Task: estimate the DFT (r2SCAN) result for RbK3Nb3SbO12 (R3m).
Answer: heat of formation -2.50 eV atom⁻¹

Task: estimate the r²SCAN, of the electrons alone, at long wavelengths result for PbTeO3 (P21/c).
Answer: birefringence magnitude 0.162 and refraction index 2.213
In experiments on PbTeO3 (plumbotellurite, α, orthorhombic), the refractive index is 2.23 (at 589 nm).

Task: estimate the DFT (r2SCAN) result for BaSr3Ti4O12 (Cm).
Answer: heat of formation -3.44 eV atom⁻¹

Task: estimate the r²SCAN+rVV10 result for grossite (CaAl4O7).
Answer: heat of formation -3.35 eV atom⁻¹
Experiment gives it a formation enthalpy of -4025.8 kJ/mol (298 K).